Computed values

At the r2SCAN+rVV10 level, a Co monomer on Cu(111) shows a nearest Cu neighbor distance at the minimum-energy binding site of 2.36 Å, an adatom height at the lowest-energy site, relative to the outermost atom of the clean surface of 1.82 Å, a QTAIM (Bader) charge at the minimum-energy site of 0.21 e, an unsigned Hirshfeld spin moment of the adatom in its ground-state adsorption site of 2.11 Bohr magnetons and an energy cost of moving from the fcc to the hcp hollow of 0.012 eV.